C₆H₁₂Cl₆N₈O₂P₆ (space group P1̄) / r2SCAN+rVV10 / E_form -0.50 eV per atom
BiAg₈Te₆ (space group R3̄) / r2SCAN+rVV10 / atomic volume 25.6 A^3/atom
TlAmMo2O8 (space group P4/nnc) / r²SCAN / magnetisation μ_0M 0.37 T
GaCa₃P₃ (space group Pnma) / r2SCAN shifted to the HSE06 gap / refractive index in the long-wavelength limit 2.89 / electronic contribution to the dielectric constant 8.33 / refractive index at 589 nm 3.31 / birefringence in the long-wavelength limit 0.054 / refractive-index anisotropy at 589 nm 0.023 / direct absorption onset at α = 1 μm⁻¹ 1.78 eV